Calculated properties

r2SCAN+rVV10 gives monoclinic Na2Ni2NpTe4 (space group C2/m, No. 12) a magnetic moment at the Ni site of -0.85 Bohr magnetons and a magnetic moment at the Np site of 3.57 Bohr magnetons.
r2SCAN meta-GGA gives tetragonal Ni7AlSi2 (space group I4/mmm, No. 139) an enthalpy of formation of -0.41 eV/atom.